Simulation summary

## hydroxylated α-cristobalite SiO2(101) with 4.9 single silanols per nm², reaction O-Hf(C5H5)(OH)2* + H2O → O-Hf(OH)3* + CpH (co-reactant's ligand exchange; following O-H* + HfCp(NMe2)3 → O-Hf(C5H5)(NMe2)2* + HNMe2 and then O-Hf(C5H5)(NMe2)2* + H2O → O-Hf(C5H5)(NMe2)(OH)* + HNMe2 and then O-Hf(C5H5)(NMe2)(OH)* + H2O → O-Hf(C5H5)(OH)2* + HNMe2; the grafted Hf is bonded to one O of the surface), in-plane supercell area 1.63 nm²
r2SCAN+rVV10 results
H-C distance at the transition state (a bond that the reaction forms): 1.35 Å
Hf-O distance at the transition state (a bond that the reaction forms): 2.08 Å
O-H distance at the transition state (a bond that the reaction breaks): 1.31 Å
Hf-C distance at the transition state (a bond that the reaction breaks, shortest of 5): 2.58 Å
Hf-C distance at the transition state (a bond that the reaction breaks, longest of 5): 3.66 Å
lower bound on the transition state's imaginary frequency: 922 cm-1